Computed values

O_i in amorphous InGaZnO4 with a low mass density of 5.24 g/cm³ (at a site where it rests at charge 0 as a peroxide ion, with O bonded to Ga at 1.99 Å, In at 2.21 Å, and O bonded to Zn at 2.07 Å, In at 2.25 Å, Zn at 2.29 Å) was studied in HISS (remark: a learned potential made the glass; not checked against measurements, and a related check on crystals missed; a single hole may be bound too weakly; one site in one model; a lower form of another sort isn't counted), where its (0/-) thermodynamic transition level below the conduction band edge equals 0.69 eV and its (0/-) thermodynamic transition level above the valence band edge equals 2.69 eV.
Within r²SCAN + dilute-defect thermodynamics, a Si-on-Pd antisite defect in Pd2Si (P-62m) (the 3f Pd site) (remark: not checked against measurements; the crystal distorts easily, so it may depend on the cell; may depend on the cell's size) is found to have an E_f,eff (low T, stoichiometric composition) of 2.32 eV.